First-principles data

Mg at the Al(111)/TiN(111) coincidence interface with Ti-terminated TiN (0.90 nm² of interface per solute atom, surface cell ratio 13:12, relative rotation 16.1°, residual TiN strain -1.7% / -1.7%) was studied in r2SCAN (remark: not checked against measurements; an idealized interface, with no sites tried inside the TiN), where its solute binding energy at the most stable site relative to a substitutional site in bulk Al, negative if bound equals -0.14 eV.

Cu at the fcc Al Σ9 (221)[1-10] symmetric tilt GB (one Al atom replaced by solute per 0.96 nm² of GB, 3.9 Å from the boundary plane) was studied in r2SCAN (remark: this method missed its lab check), where its energy of the segregated solute minus that of the solute on a substitutional site in bulk Al equals 0.03 eV.